1. monoclinic Ga5Te6 (C2/m): HSE06 hybrid DFT computed bandgap 0.00 eV